compound; system; theory; remark; result
reaction Ir(MeCp)(chd)* → Ir(cyclo[CH2CHCHCHCHCH])(MeCp)* + H* on Ir(211) precovered with 5.5 H per nm²; 1.82 nm² cell, chd: 1,3-cyclohexadiene; rev-vdW-DF2; -; "d(C–H) at the transition state for the bond being cleaved 1.16 angstrom; imaginary frequency of the transition state (magnitude, rigid slab) 160 cm⁻¹; q_ads(TS), net Bader charge -0.15 e; ZPE correction to the forward barrier -0.07 eV"
reaction Mo(CH2CHCH2)Cp(CO)2* → Mo(CH2CCH2)Cp(CO)2* + H* on Mo(321) precovered with 10.8 NH per nm²; cell cross-section 1.67 nm^2; rev-vdW-DF2; -; "d(C–H) at the transition state for the bond being cleaved 1.62 angstrom; imaginary frequency of the transition state (magnitude, rigid slab) 1017 cm⁻¹; q_ads(TS), net Bader charge -0.47 e; ZPE correction to the forward barrier -0.17 eV"
the reaction cyclo[C(O)CCH2CHCHCHCHCH]* + O* → cyclo[C(O)CCH2CHCHCCHCH]* + OH* on Rh(100); -; rev-vdW-DF2; a lower path, on which other bonds change too, may exist; "d(C–H) at the transition state for the bond being cleaved 1.61 angstrom; forming H-O bond distance at the TS 1.12 angstrom; imaginary frequency of the transition state (magnitude, rigid slab) 724 cm⁻¹; q_ads(TS), net Bader charge -1.34 e; ZPE correction to the forward barrier -0.16 eV"
Pt(111): cyclo[C(O)CCH2CH2CHCCH2CH2]* → cyclo[C(O)CCHCH2CHCCH2CH2]* + H*; -; rev-vdW-DF2; -; "d(C–H) at the transition state for the bond being cleaved 1.52 angstrom; imaginary frequency of the transition state (magnitude, rigid slab) 798 cm⁻¹; q_ads(TS), net Bader charge -0.16 e; ZPE correction to the forward barrier -0.13 eV"
reaction Ru(cymene)(tmm)* → Ru(cyclo[C(C(CH3)2)CHCHC(CH3)CHCH])(tmm)* + H* on Ru(0001) precovered with 5.0 O per nm²; 1.59 nm² cell, cymene: p-cymene, tmm: trimethylenemethane; rev-vdW-DF2; -; "d(C–H) at the transition state for the bond being cleaved 1.51 angstrom; imaginary frequency of the transition state (magnitude, rigid slab) 845 cm⁻¹; q_ads(TS), net Bader charge 0.00 e; ZPE correction to the forward barrier -0.20 eV"
cleavage of CF2C(O)CHC(CF3)O* into CF2C(O)CC(CF3)O* and H* on Al/Cu-terminated η2-CuAl(001) (setting with b shortest and a longest); -; rev-vdW-DF2; -; "d(C–H) at the transition state for the bond being cleaved 1.62 angstrom; imaginary frequency of the transition state (magnitude, rigid slab) 1132 cm⁻¹; q_ads(TS), net Bader charge -2.39 e; ZPE correction to the forward barrier -0.19 eV"
CH3C(C)C(C)CH3* → CH3C(C)C(C)CH2* + H* on Al/Ru-terminated RuAl(110); -; rev-vdW-DF2; -; "d(C–H) at the transition state for the bond being cleaved 1.41 angstrom; imaginary frequency of the transition state (magnitude, rigid slab) 744 cm⁻¹; q_ads(TS), net Bader charge -1.52 e; ZPE correction to the forward barrier -0.15 eV"